Simulation summary

single Cl atom adsorbed on a suspended 2H-WS$_2$ monolayer | r2SCAN+rVV10 (remark: such values missed their lab check) | transition level ε(1+/0) measured from the VBM: 0.04 eV | transition level ε(1+/0) measured down from the CBM: 1.93 eV | (+1/0) charge transition level relative to the vacuum level: -5.91 eV | transition level ε(0/1−) measured from the VBM: 1.11 eV | transition level ε(0/1−) measured down from the CBM: 0.86 eV | (0/-1) charge transition level relative to the vacuum level: -4.84 eV
adsorbate-free Si(001)-(2×1) surface whose three outermost layers are germanium, reaction PH3(g) → PH2* + H* (dissociative adsorption) at the two atoms of one dimer (bare Ge and bare Ge), 2.36 nm² slab cell | transition-state theory on r2SCAN+rVV10 (remark: this method missed its lab check on barriers) | log10 of the gas-surface reaction rate in s⁻¹ per free site at a reactant gas pressure of 1 Torr and 400 °C: 2.9 | log10 of the gas-surface reaction rate in s⁻¹ per free site at a reactant gas pressure of 1 Torr and 600 °C: 2.8 | log10 of the gas-surface reaction rate in s⁻¹ per free site at a reactant gas pressure of 1 Torr and 800 °C: 2.8 | log10 of the gas-surface reaction rate in s⁻¹ per free site at a reactant gas pressure of 1 Torr and 1000 °C: 2.8 | log10 of the rate constant in s⁻¹ from the adsorbed state at 400 °C: 5.9 | log10 of the rate constant in s⁻¹ from the adsorbed state at 600 °C: 7.3
non-crystalline In–Ga–Zn oxide with [In]:[Ga]:[Zn] = 3:1:2, O atom (bonded to 3 In and 1 Ga at 1.87 to 2.52 Å), quenched, defect-free, sample ID 1 | r2SCAN with semicore states (remark: such values missed their lab check; a learned potential made the glass; the sign means little, as η is near 1) | ¹⁷O NMR quadrupolar coupling parameter C_Q: -3.04 MHz
SiCl$_3$CH$_3$ adspecies on the Si termination of C54 TiSi$_2$(111) | rev-vdW-DF2 | ΔZPE_ads: 0.01 eV | Bader charge on the adsorbate (net): -0.05 e | ΔΦ upon adsorption (1 adsorbate per 1.36 nm²): 0.05 eV | highest harmonic wavenumber of the adsorbate: 3034 cm-1
ZrO$_2$ in the polar orthorhombic Pca2_1 structure with Ta replacing 12.5% of the cations and 3.12% of the cation sites left empty for charge compensation, fully relaxed Zr$_{27}$Ta$_4$O$_{64}$ supercell, one special quasi-random structure | HSE (remark: not checked against measurements) | average high-frequency dielectric constant ε$_∞$: 4.72
α-cristobalite SiO$_2$ (101) with silanol number α$_{OH}$ = 4.9 nm⁻² (single silanols), C atom (in C2H7AlN; bonded to 2 H, C and Al) of the adsorbed product of the step O-AlEt2* + NH3 → O-AlEt(NH2)* + C2H6 (earlier: AlEt3 monomer binds at O-H and loses Et as C2H6), adsorbed at an areal density of 0.61/nm² | r2SCAN ΔSCF on r2SCAN+rVV10 geometries (remark: its lab check passed, but had no case like this; the product may have lower forms) | C 1s XPS binding energy referred to the vacuum level of the surface before adsorption and calibrated to a single measured peak: 288.98 eV
m-HfO$_2$, Zr$_\text{Hf}$ defect, charge -1, spin 1/2, about C1 symmetry, nucleus: Hf with 7 O at 2.04 to 2.26 Å, 3.41 Å from the atom with the most spin | PBEsol on HSE06 geometries | local spin population from Voronoi analysis: 0.007 electrons
CrCl$_5$(H$_2$O)²⁻ (aq), octahedrally coordinated, quartet spin state | ωB97M-V/SMD//B3LYP-D4 with no outer waters | energy of the highest occupied molecular orbital: -8.892 eV | orbital energy of the possibly diffuse LUMO: 0.014 eV | continuum solvation free energy ΔG$_{solv}$: -722.8 kJ/mol | dipole moment about the center of mass: 7.17 D
gas-phase ion-pair formation e⁻ + HfCpCl3 → HfCpCl2⁺ + Cl⁻ + e⁻ | r2SCAN-D4//ωB97X-D3(BJ) (remark: not checked against measurements) | thermodynamic energy threshold E$_{thr}$ at 0 K: 8.28 eV
pristine Co(0001), surface Co atom (bonded to 9 Co, and to Cl and Hf of the adsorbate; 0.1 Å above the adsorbate-free surface's top heavy atom) beside the adsorbed product of the step HfCl4 → HfCl3* + Cl*, adsorbed at an areal density of 1.19/nm² | r2SCAN on r2SCAN+rVV10 geometries (remark: the product may have lower forms) | atoms-in-molecules (AIM) charge on Co in the ground state: 0.08 e | Bader charge on core-ionised Co, counting the hole's positive charge: -0.03 e | ground-state local spin moment of Co: 1.86 μB | Co local spin moment in the core-ionized state: 0.52 μB
gas-phase dissociative electron attachment e⁻ + TiEtCl3 → TiCl3⁻ + C2H5 | r2SCAN-D4//ωB97X-D3(BJ) (remark: not checked against measurements) | thermodynamic energy threshold E$_{thr}$ at 0 K: 0.32 eV
non-crystalline In–Ga–Zn oxide with [In]:[Ga]:[Zn] = 1:1:4, H atom (of a hydroxyl; nearest O at 0.979 and 1.72 Å; its O has Zn at 1.96 Å (which has 4 O), Zn at 1.99 Å (5 O), In at 2.21 Å (4 O)) at interstitial H (charge -1; as a hydroxyl; nearest metals Zn at 2.4 Å, Zn at 2.6 Å, Zn at 2.6 Å, Ga at 2.7 Å and In at 2.7 Å) | LAK on r2SCAN geometries (remark: such values missed their lab check, which had only other elements; a learned potential made the glass; the structure isn't a minimum in HSE06; it may ionize in a larger cell; metals trap two of the electrons, and in HSE06 such forms are almost never as stable as charge +1) | ²H C_Q: 0.238 MHz | quadrupole asymmetry parameter η: 0.03
InGaZnO$_4$ with an amorphous structure, O atom (neighbours Ga at 1.80 Å (which has 4 O), Ga at 1.92 Å (5 O), In at 2.05 Å (6 O); 3.41 Å from the defect) at an O vacancy (charge +2; the missing O was bonded to 2 Ga and 1 Zn; nearest metals Ga at 2.3 Å, Zn at 2.6 Å, Ga at 3.0 Å, Ga at 3.4 Å and Zn at 3.4 Å), smeared by 1 eV, energy axis anchored to the peak position measured for ZnO | r2SCAN with a full core hole (remark: such values missed their lab check; a learned potential made the glass) | O K-edge absorption onset at a cross section of 0.25 Mb: 532.35 eV | O K-edge XAS intensity-weighted average energy (IWAE, 528–548 eV): 539.05 eV | energy of the 1st of 2 peaks in the oxygen K-edge X-ray absorption spectrum: 534.7 eV | E$_{peak}$ (O K-edge XAS, 2nd of 2 peaks): 539.3 eV
alpha-Al$_2$O$_3$ [R$\bar{3}$c], H$_\text{i}$-C$_\text{Al}$, charge +2, atom: O with 1 H at 1.01 Å and 3 Al at 1.88 to 1.91 Å, 1.0 Å from the defect | HSE06 ΔSCF on r2SCAN geometries (remark: such values missed their lab check) | O 1s core-level binding energy shift from the defect-free crystal: 2.51 eV
aqueous cleavage of the Si-C bond of Si(OH)3-CH2NH2 (a cluster model of a low-k film, as made or after a plasma) by F⁻, 3 additional explicit water molecules, 1 M etchant, associative mechanism | r2SCAN-D4/SMD//B3LYP-D4 (remark: this method missed its lab check) | ΔG(separated reactants → reactant complex) at 25 °C: -2.5 kJ/mol | activation free energy from the separated reactants to the first transition state (Si–F bond formation) at 25 °C: 55.4 kJ/mol | Gibbs free energy change for forming the intermediate adduct from the separated reactants at 25 °C: 38.7 kJ/mol | Gibbs free energy of TS2 (Si–C bond cleavage with H transfer) relative to the separated reactants at 25 °C: 100.8 kJ/mol | Gibbs energy ΔG of the post-reactive complex relative to the reactants at infinite separation (25 °C): -97.5 kJ/mol
silicon (100) surface in the 2×1 reconstruction with one chlorine atom bonded to each dimer atom, surface Cl atom (bonded to Si; 1.1 Å below the adsorbate-free surface's top heavy atom) beside intact adsorbed 1,3-dimethylimidazol-2-ylidene, adsorbed at an areal density of 0.85/nm² | r2SCAN+rVV10 (remark: a bond of the surface opens) | Cl-Si bond distance: 2.45 angstrom
[Ni(CO$_3$)(H$_2$O)$_4$] dissolved in water, distorted octahedral, triplet, ligand bound by 2 O; ligand, in any protonation state: carbonate | B3LYP-D4/C-PCM with no outer waters | highest ν$_{harm}$: 3827 cm-1
GaAs [F$\bar{4}$3m], stretched equally in all directions within (110), thickness unconstrained | r²SCAN (remark: on a k-mesh that may miss the band edges) | calculated band-gap energy under 10% equibiaxial strain: 0.00 eV | calculated band-gap energy under 12% equibiaxial strain: 0.00 eV | calculated band-gap energy under 14% equibiaxial strain: 0.00 eV | calculated band-gap energy under 16% equibiaxial strain: 0.00 eV | calculated band-gap energy under 18% equibiaxial strain: 0.00 eV | calculated band-gap energy under 20% equibiaxial strain: 0.00 eV
Ti vacancy in a stack of monoclinic ZrO2(010) between TiN(001) electrodes, interface 1, first electrode layer from the oxide, 5 nitrogen and 1 oxygen neighbours, N = 9.2×10¹³ cm⁻² | LAK (remark: one site in one model; includes a wider rearrangement of the stack; another form of the defect shifts it differently; the oxide holds a little charge at the Fermi level; only its sign was checked against measurements) | electron Schottky barrier shift (positive if the effective work function rises): 0.03 eV
dissociation of adsorbed CH$_3$C(CH$_2$)CH$_3$ into CH$_3$C(CH$_2$)CH$_2$* and H* on Si-terminated Mo$_3$Si(110) | rev-vdW-DF2 (remark: not checked against measurements) | reaction energy with each species adsorbed separately: -0.01 eV
gaseous ZnMe2(py), name: dimethyl(pyridine)zinc | binary-encounter-Bethe (BEB) theory on Hartree-Fock orbitals with an ωB97M-V threshold (remark: not checked against measurements) | total electron ionization cross section at 10 eV: 0.305 Å² | total electron ionization cross section at 12 eV: 1.23 Å² | total electron ionization cross section at 15 eV: 3.28 Å² | total electron ionization cross section at 20 eV: 7.45 Å² | total electron ionization cross section at 30 eV: 13.8 Å² | total electron ionization cross section at 50 eV: 19.3 Å²
rutile cell of 8 TiO$_2$ formula units in which tin replaces 1 of the titanium atoms, (001) film at -2% biaxial strain, space group Immm | r2SCAN+rVV10 (remark: not checked against measurements; functionals give different space groups) | mean bond distance around Ti: 1.945 angstrom | shortest nearest-neighbour bond length at Ti sites: 1.909 angstrom | effective co-ordination number of titanium: 6 | largest Ti displacement magnitude u$_{max}$ from ideal positions: 0.06 angstrom | mean bond distance around Sn: 2.027 angstrom | shortest nearest-neighbour bond length at Sn sites: 1.993 angstrom
the reaction SiFN(CH3)2* → SiN(CH3)2* + F* on Si-terminated tetragonal WSi2(112) | r2SCAN+rVV10//rev-vdW-DF2 (remark: not checked against measurements) | reaction energy with each species adsorbed separately: -0.12 eV
the reaction Co(Me-amd)* → Co* + Me-amd* on Si-terminated CoSi2(111), Me-amd: N,N'-dimethylacetamidinate | harmonic transition-state theory on r2SCAN+rVV10//rev-vdW-DF2 (remark: the same calculation in rev-vdW-DF2 missed its lab check on barriers; no saddle was found on the path) | log10(k$_1$/s⁻¹), forward step, T = 200 °C: 4.0 | log10(k$_1$/s⁻¹), forward step, T = 300 °C: 5.5 | log10(k$_1$/s⁻¹), forward step, T = 400 °C: 6.7 | log₁₀(k_−1/s⁻¹), reverse step, per site with θ = 1 for each reacting adsorbate, T = 300 °C: 5.4
the gas-phase protolysis Ga(CH3)3 + N2H4 → Ga(NH2NH)(CH3)2 + CH4 | transition-state theory with Eckart tunneling on CCSD(T)//ωB97X-D3(BJ) (remark: the same calculation in ωB97M-V missed its lab check on rates; its basis overbinds saddles with such heavy atoms, so the barrier is probably too low) | decadic logarithm of the reaction rate constant in cm³ per molecule per second at 100 °C in the high-pressure limit: -22.3 | decadic logarithm of the reaction rate constant in cm³ per molecule per second at 200 °C in the high-pressure limit: -20.7 | decadic logarithm of the reaction rate constant in cm³ per molecule per second at 300 °C in the high-pressure limit: -19.5 | decadic logarithm of the reaction rate constant in cm³ per molecule per second at 400 °C in the high-pressure limit: -18.5
CH$_4$(ads) → CH$_3$(ads) + H(ads) on the Ir(211) surface | RPBE//rev-vdW-DF2 | apparent activation energy relative to the gas-phase reactant: 0.48 eV
bromine-terminated germanium (111) with one Ge-Br bond per top-layer atom, etch step (*Ge)3GeBr + HBr(g) → (*Ge)2GeBr2 + *GeH (HBr breaking the Ge-Ge back bond), periodic slab with a lateral area of 1.25 nm² | RPBE//r2SCAN+rVV10 (remark: r2SCAN+rVV10 missed its lab check on barriers) | ΔE‡ relative to the adsorbed reactants: 3.99 eV | transition state energy E$_{TS}$ referenced to the free reactants: 4.05 eV | reverse barrier height: 1.14 eV | E$_a$,overall (largest value of later-state energy minus earlier-state energy): 4.05 eV
gas-phase unimolecular decomposition of the CuF(OH) cation to Cu(OH) + F⁺ | ωB97M-V//ωB97X-D3(BJ) (remark: not checked against measurements; the double hybrid and the other functionals disagree; a ground state's spin is unsure) | dissociation energy at 0 K: 10.16 eV
a shorted capacitor of tetragonal (P4mm) KNbO3 (001) between Rh-ended RhAl(001) electrodes, 17 cation planes thick, ending in KO, CsCl-type RhAl strained to fit the film, abrupt single-domain model, at the interface that the polarization points toward | r2SCAN+rVV10 (remark: not checked against measurements; the electrode is strained by up to 5.6%) | areal number density of film O to electrode Rh contacts: 6.3 per nm² | shortest distance from a film oxygen atom to an electrode rhodium atom: 2.17 angstrom | average O(film)–Rh(electrode) contact distance: 2.17 angstrom | areal number density of film K to electrode Rh contacts: 31.7 per nm² | shortest distance from a film potassium atom to an electrode rhodium atom: 2.61 angstrom | average K(film)–Rh(electrode) contact distance: 3.48 angstrom
beta-Si$_3$N$_4$ [P6$_3$/m], C$_\text{N}$ defect, energetically preferred configuration in each charge state | HSE (remark: not checked against measurements) | min eig(P$_{ij}$), elastic dipole tensor, q = -1, E$_F$ − E$_{VBM}$ = 0 (positive for expansion): 0.7 eV | intermediate principal value of the force dipole tensor (elastic dipole, positive for dilation of the crystal) in the -1 charge state, E$_F$ at the valence band top: 8.5 eV | most positive principal value of the elastic dipole tensor for charge state -1, Fermi level pinned at the VBM (positive for an expansive defect): 8.7 eV
the reaction cyclo[CH(SiH)CHCHCHCH]* → cyclo[CH(Si)CHCHCHCH]* + H* on Sc/Si-terminated ScSi(010) (axes c < a < b) | rev-vdW-DF2 | r(Si···H) of the scissile bond in the transition structure: 2.66 angstrom | magnitude of the imaginary vibrational wavenumber at the saddle point, slab kept rigid: 397 cm-1 | net Bader charge of the adsorbate at the transition state: -1.30 e | ZPE correction to the forward barrier: -0.09 eV
gaseous Ir(PH3), name: (phosphine)iridium | PBE0-D3(BJ)//ωB97X-D3(BJ) (remark: not checked against measurements) | vertical IE: 7.42 eV | adiabatic IE: 7.32 eV | vertical electron affinity EA_v: 0.58 eV